D022 VPt3 in I4/mmm, +1.5% biaxial strain in the (100) plane by GGA-PBEsol => electronic DOS in a window of about ±0.2 eV centered on the Fermi energy 0.924 states/eV per atom, average Fermi velocity 3.158 10⁵ m/s, spin polarization near the Fermi level 27.67 %, largest single-site spin moment (m_max) 0.570 μ_B, E_strained − E_unstrained 6.286 meV atom⁻¹, mean in-plane stress σ∥ (positive = tensile) 4.796 GPa [expt.: unstrained VPt3 (phase not stated): ordered moment = 1 μB (for V, 1.7 K, atomically ordered)]